{"formula": "hexagonal TaNb₂C₃", "sg": "P6̄m2", "xc": "PBEsol", "mean density of states in a window of roughly ±0.2 eV centred on EF [states/eV per atom]": 0.837}